Simulation summary

r2SCAN predicts that the monoclinic CsHSO4(010) surface (terminated by a half-occupied layer of O, with O beneath) has an O surface-atom displacement along the outward normal, referenced to the slab center of 0.00 angstrom.

r²SCAN+rVV10 with HSE06 band edges predicts that As on the Te site in monoclinic As2Te3 (site 4i at 0.28 0 0.34) has a (-/0) defect level above the top of the valence band of 0.00 eV and a (-/0) defect level below the bottom of the conduction band of 0.76 eV.

r2SCAN gives a random alloy of Cu2ZnSn0.75Ge0.25S4 (Pmn21) an energy of mixing of 2.5 meV per atom, an interaction parameter Ω of 0.105 eV per shared site, a density ρ of 4.55 g cm⁻³ and a relative volume deviation from Vegard's law of 0.0 %.

HSE06 gives a random substitutional alloy of Zn0.375Cd0.625GeAs2 (I-42d, no. 122) a calculated bowing constant of the band gap of 0.18 eV.

r2SCAN gives the Ir3ScB4(0001) surface (P63/m, no. 176) (terminated by a half-occupied layer of B, with ScIr3B3 beneath) a surface energy of 2.48 J/m^2.

r2SCAN gives alpha-MoGe2 an E_f of -0.14 eV per atom.

r²SCAN+rVV10 with HSE06 band edges predicts that a vacant Se site in Bi2Se2S (Pnma, no. 62) (site 4c at 0.22 0.25 0.3, in the growth that favours it most) (remark: further charges may be stable) has a defect formation enthalpy with the Fermi energy at midgap of 0.23 eV.

r2SCAN predicts that the SnPdBa(010) surface (P21/c, no. 14) (Pd-terminated, with BaSn beneath) has a workfunction of 3.17 eV.